Computed values

When Pt3 S5 Te1 (Cm, No. 8) is calculated with rVV10, the atomic volume is 21 Å³ per atom.